1. GaInO4Zn, oxygen recoil atom, layered, Ga/Zn-ordered, axes b < a < c, PKA bonded to 1 Ga and 3 In, 182-atom supercell, 0 K, recoil ~3° off [001], 56° from the closest bond direction, impact parameter 1.7 Å to the O atom 4.5 Å ahead, single trajectory, recoil energy 15.7 eV: r2SCAN (remark: not checked against measurements) energy stored in the relaxed damage 5.04 eV
2. Sb2Te3, tellurium recoil atom, tetradymite structure, primary knock-on with 6 Sb bonds, 140 atoms at 0 K, r2SCAN+rVV10 cell, initial momentum along [-0.35 1 -0.65 0.03], 36° from the nearest bonded neighbour, 0.9 Å impact parameter on the Te atom 4.2 Å ahead: r2SCAN molecular dynamics (remark: not checked against measurements) energy stored in the relaxed damage (after a recoil of 10.9 eV) 1.11 eV, energy stored in the relaxed damage (after a recoil of 11.9 eV) 1.10 eV
3. GaP (space group F-43m), phosphorus recoil atom, PKA bonded to 4 Ga, 144-atom supercell, T = 0 K, recoil about 3° off [111] and 68° from the direction to a bonded neighbor, impact parameter 2.0 Å with the Ga atom 4.0 Å ahead, single trajectory at a PKA energy of 11.9 eV: PBEsol on r2SCAN geometries (remark: not checked against measurements) energy stored in the relaxed damage 3.21 eV
4. AlSb (space group F-43m), aluminum recoil atom, 9.95 eV transferred to an atom coordinated to 4 Sb, single event, 144 atoms per cell, 0 K, initial momentum along [0.27 -0.77 1], 48° off the direction to a bonded atom, Al lying 4.2 Å downrange at a lateral offset of 1.1 Å: RPBE on r2SCAN geometries (remark: not checked against measurements) energy stored in the relaxed damage 3.89 eV
5. Se2W, tungsten recoil atom, 2H, PKA with 6 Se neighbours, 150 atoms, T = 0 K, r2SCAN+rVV10 lattice, direction [-0.32 1 -0.68 -0.47], 16° from the closest bond vector, passing 0.7 Å from the Se atom 2.4 Å ahead, one run with E_PKA = 29.7 eV: PBEsol on r2SCAN geometries (remark: not checked against measurements) energy stored in the relaxed damage 8.11 eV
6. WS2, recoiling S atom, 2H polytype, bonded to 3 W, 150-atom cell at 0 K, at r2SCAN+rVV10's lattice, kicked along [-0.11 -0.89 1 -0.55], 104° from pointing at a bonded neighbour, on a line that passes 1.1 Å from the S atom 4.7 Å ahead, one trajectory after a recoil of 15.7 eV: r2SCAN (remark: not checked against measurements) energy stored in the relaxed damage 7.23 eV
7. MoS2, sulfur recoil atom, 2H stacking, PKA with 3 bonded Mo, 150-atom cell, 0 K, lattice from r2SCAN+rVV10, launched along [0.7 0.3 -1 0.48] (31° from a bonded neighbour), path 0.8 Å from the S atom 4.4 Å in front, one trajectory with 51.4 eV recoil energy: RPBE on r2SCAN geometries (remark: not checked against measurements) energy stored in the relaxed damage 6.00 eV